DFT results

With r²SCAN, we obtain for Zr<sub>2</sub>Al (Cmmm, no. 65) (remark: the magnetic order is undecided) a magnetic moment of 0.00 μB per atom. Calculations on CsIn5Te8 (P2) with r²SCAN+rVV10 yield a ΔH<sub>f</sub> of -0.54 eV/atom. With MS2, we obtain for Ca<sub>3</sub>LaRh<sub>4</sub> (R-3m, no. 166) a ΔH<sub>f</sub> of -0.27 eV/atom. Calculations on La3AlTe6 (Cmc21) (temperature: 300) with Boltzmann equation in PET-MAD, on a structure that the potential relaxed and DFT didn't yield a mean phonon thermal conductivity κ<sub>ph</sub> at 300 K from the Peierls-Boltzmann equation with a learned interatomic potential of 1.47 W m⁻¹ K⁻¹, a κ<sub>ph</sub> at 300 K along the most thermally conductive direction, from the BTE using a machine learning potential (MLP) of 1.65 W m⁻¹ K⁻¹, a phonon thermal conductivity κ<sub>ph</sub> in the direction where it is lowest, from the Boltzmann equation with an ML potential at 300 K of 1.27 W m⁻¹ K⁻¹, a ratio of κ<sub>L</sub> along the most conductive direction to that along the least conductive at 300 K (Boltzmann transport, ML interatomic potential) of 1.30, an average isotopically pure lattice thermal conductivity at 300 K (BTE, machine-learning potential) of 1.48 W m⁻¹ K⁻¹ and an average phonon broadening relative to mode frequency at 300 K from the BTE with a machine-learning force field of 1.19 %.